With GGA-PBEsol, we obtain for hexagonal Ti$_4$SnN$_2$O (space group P-6m2) (remark: without LO-TO splitting) a maximum zone-center phonon frequency (no LO-TO splitting) of 642 cm-1.

Calculations on monoclinic Ti$_7$Mn$_2$ (space group C2/m) with GGA-PBEsol (remark: without LO-TO splitting) yield a maximum zone-center phonon frequency (no LO-TO splitting) of 302 cm-1.

With MACE-MPA-0 (machine-learned potential), we obtain for tetragonal Zr$_4$CoAg (space group P4/mcc) (remark: without LO-TO splitting) a maximum zone-center phonon frequency (no LO-TO splitting) of 201 cm-1.

With GGA-PBEsol, we obtain for YScIn2N4 (space group P4mm) (remark: without LO-TO splitting) a maximum zone-center phonon frequency (no LO-TO splitting) of 607 cm-1.

With GGA-PBEsol, we obtain for rhombohedral Ag$_2$CuAl$_2$ (space group R3m) (remark: without LO-TO splitting) a maximum zone-center phonon frequency (no LO-TO splitting) of 338 cm-1.

Calculations on tetragonal Sr$_3$Ga$_2$O$_6$ (space group I4/mmm) with GGA-PBEsol (remark: without LO-TO splitting) yield a maximum zone-center phonon frequency (no LO-TO splitting) of 635 cm-1.

Calculations on tetragonal ScNbGe (space group I4/mmm) with GGA-PBEsol (remark: without LO-TO splitting) yield a maximum zone-center phonon frequency (no LO-TO splitting) of 255 cm-1.

Calculations on Sc6Sn2N (space group Fm-3m) with MACE-MPA-0 (machine-learned potential) (remark: without LO-TO splitting) yield a maximum zone-center phonon frequency (no LO-TO splitting) of 418 cm-1.

Calculations on monoclinic SrSbO$_2$Cl (space group P2$_1$/m) with SevenNet-0 (machine-learned potential) (remark: without LO-TO splitting) yield a maximum zone-center phonon frequency (no LO-TO splitting) of 594 cm-1.

Calculations on tetragonal ordered Zr$_{0.8}$Ti$_{0.2}$Zn (space group P4/mmm) with GGA-PBEsol (remark: without LO-TO splitting) yield a maximum zone-center phonon frequency (no LO-TO splitting) of 233 cm-1.

Calculations on Ni8N (space group Fm-3m) with MACE-MPA-0 (machine-learned potential) (remark: without LO-TO splitting) yield a maximum zone-center phonon frequency (no LO-TO splitting) of 574 cm-1.

Calculations on tetragonal VRh$_2$Ga (space group P4/mmm) with PET-OMat-S (machine-learned potential) (remark: without LO-TO splitting) yield a maximum zone-center phonon frequency (no LO-TO splitting) of 274 cm-1.

Calculations on orthorhombic V$_{11}$Fe (space group Immm) with GGA-PBEsol (remark: without LO-TO splitting) yield a maximum zone-center phonon frequency (no LO-TO splitting) of 295 cm-1.

Calculations on BaSrZn2Sn2 (space group P-3m1) with GGA-PBEsol (remark: without LO-TO splitting) yield a maximum zone-center phonon frequency (no LO-TO splitting) of 185 cm-1.

With PET-OMat-S (machine-learned potential), we obtain for trigonal Ag$_2$Cu$_7$ (space group P-31m) (remark: without LO-TO splitting) a maximum zone-center phonon frequency (no LO-TO splitting) of 220 cm-1.

With GGA-PBEsol, we obtain for monoclinic Mg$_2$La$_8$In (space group C2/m) (remark: without LO-TO splitting) a maximum zone-center phonon frequency (no LO-TO splitting) of 210 cm-1.

With GGA-PBEsol, we obtain for monoclinic Al$_2$NP (space group Cm) (remark: without LO-TO splitting) a maximum zone-center phonon frequency (no LO-TO splitting) of 635 cm-1.

With GGA-PBEsol, we obtain for orthorhombic ScNbCo$_2$Sb$_2$ (space group Pmn2$_1$) (remark: without LO-TO splitting) a maximum zone-center phonon frequency (no LO-TO splitting) of 291 cm-1.

Calculations on orthorhombic HfAuN (space group Pmmn) with GGA-PBEsol (remark: without LO-TO splitting) yield a maximum zone-center phonon frequency (no LO-TO splitting) of 670 cm-1.

Calculations on tetragonal Ti$_5$GeSb$_2$ (space group I4/mcm) with PET-OMat-S (machine-learned potential) (remark: without LO-TO splitting) yield a maximum zone-center phonon frequency (no LO-TO splitting) of 316 cm-1.

With GGA-PBEsol, we obtain for Na3Ba3PBi2 (space group P-62m) (remark: without LO-TO splitting) a maximum zone-center phonon frequency (no LO-TO splitting) of 176 cm-1.

With PET-OMat-S (machine-learned potential), we obtain for hexagonal Sc$_2$GeN (space group P6$_3$/mmc) (remark: without LO-TO splitting) a maximum zone-center phonon frequency (no LO-TO splitting) of 459 cm-1.

With PET-OMAD-S (machine-learned potential), we obtain for BaCaCdPAs (space group Cmc21) (remark: without LO-TO splitting) a maximum zone-center phonon frequency (no LO-TO splitting) of 259 cm-1.

With GGA-PBEsol, we obtain for tetragonal CaMgGa$_3$ (space group I-4m2) (remark: without LO-TO splitting) a maximum zone-center phonon frequency (no LO-TO splitting) of 263 cm-1.